Computed values

Q: What does r2SCAN meta-GGA give for Cu replacing Au (CuAu) (8-fold site) in Ba3Au8Sn3 (C2/m) (Cu doping level: 12.5%)?
A: The density of states within about 0.4 eV of the Fermi energy is 0.402 states/eV per atom.